PET-OMAD-S (machine-learned potential) predicts that the (100) surface of Ga5P2Sb3 (Imm2) (8.3 Å film) has a surface energy σ of 0.57 J m-2.
DFT-PBEsol predicts that Cu2Zn3HgB2Se8 (C2) has an atomic volume of 19.9 Å3/atom.
DFT-HSE06 predicts that neutral V$_{\mathrm{Pd}}$ (next to 2 Ag and 6 Sn) in Pd$_{2}$AuAgSn$_{4}$ (P2/m, #10) (32-atom supercell, referenced to the pure elements) (remark: doubtful: it includes the strain energy of another functional's geometry) has an E$_{form}$ of 1.82 eV.
DFT-r2SCAN gives the (100) surface plane of RaBiO$_{2}$I (Cmcm, #63) (thickness t = 6.2 Å) an E$_{vac}$ − E$_{CBM}$ of 3.46 eV.